Simulation summary

| compound | space group | theory | electrons per atom (filled shells, Br 4p) | band centre from the valence band top (filled shells, Br 4p) [eV] |
|---|---|---|---|---|
| CeTe4Br6 | C2/m, no. 12 | r2SCAN+rVV10 | 5.3 | -1.63 |